low-density a-InGaZnO4 (ρ = 4.75 g/cm³), O atom (bonded to 1 In, 1 Ga and 2 Zn at 1.89 to 2.26 Å), pristine, quenched model 2; HSE06 on r²SCAN geometries (remark: such values missed their lab check; a learned potential made the glass); C_Q(¹⁷O): -3.27 MHz